Simulation summary

At the DFT (PBEsol) level, Au solute substituting for Pt at the edge dislocation with Burgers vector 1/2⟨110⟩ in cubic platinum (Fm$\bar{3}$m, cubic) (Burgers vector 1/2⟨110⟩, line along ⟨112⟩, glide plane (111), one defect per 9.6 Å of line) shows a distance from Au to its nearest atom (in the bulk) of 2.79 Å and a Löwdin charge of Au (in the bulk) of 0.43 e.